Simulation summary

Cu$_{2}$Ti$_{4}$SbP$_{5}$ [Fmm2] by PET-OMAD-S (machine-learned potential) => v$_{t}$ (polycrystal) 3.375 km/s, θ$_{D}$ from elastic constants 456.8 K
BaSr$_{2}$Cu$_{6}$Al$_{3}$ [C2/m] by MACE-MPA-0 (machine-learned potential) => v$_{t}$ (polycrystal) 2.330 km/s, θ$_{D}$ from elastic constants 273.6 K
LaAlSe$_{2}$ [Pmn2$_{1}$] by HSE06 => v$_{t}$ (polycrystal) 2.678 km/s, θ$_{D}$ from elastic constants 304.5 K
Cs$_{2}$Li$_{4}$BrCl$_{5}$ [I-42m] by PBEsol => v$_{t}$ (polycrystal) 1.856 km/s, θ$_{D}$ from elastic constants 210.2 K
MgBe$_{2}$ZnSeS$_{3}$ [Cm] by PET-OMat-S (machine-learned potential) => v$_{t}$ (polycrystal) 3.382 km/s, θ$_{D}$ from elastic constants 423.4 K
LuSc3S4F4 [I4mm] by PBE0+SOC => v$_{t}$ (polycrystal) 3.389 km/s, θ$_{D}$ from elastic constants 466.2 K
Be$_{2}$Zn$_{2}$Te$_{3}$Se [C2] by PET-MAD-S 1.6 (machine-learned potential) => v$_{t}$ (polycrystal) 2.523 km/s, θ$_{D}$ from elastic constants 289.1 K
Li4IClBr2 [I-4] by vdW-DF-cx => v$_{t}$ (polycrystal) 1.351 km/s, θ$_{D}$ from elastic constants 152.2 K